DFT results

When an O atom (bonded to 1 In and 3 Ga at 1.89 to 2.21 Å) in amorphous In-Ga-Zn oxide (In:Ga:Zn = 1:4:1) (defect-free, quenched sample 8) is calculated with r²SCAN with semicore states (remark: such values missed their lab check; a learned potential made the glass), the ¹⁷O NMR quadrupolar coupling parameter C_Q is -2.12 MHz.
We ran LAK on r²SCAN geometries on an O atom (bonded to 2 In and 2 Zn; 2.88 Å from the defect) at an O vacancy (charge 0; the missing O was bonded to 4 Zn; nearest metals Zn at 1.6 Å, Zn at 1.7 Å, Zn at 1.8 Å, Zn at 2.4 Å and Zn at 3.4 Å) in amorphous In-Zn oxide (In:Zn = 1:2) (remark: such values missed their lab check; a learned potential made the glass) and found that its ¹⁷O NMR quadrupolar coupling parameter C_Q is 2.22 MHz.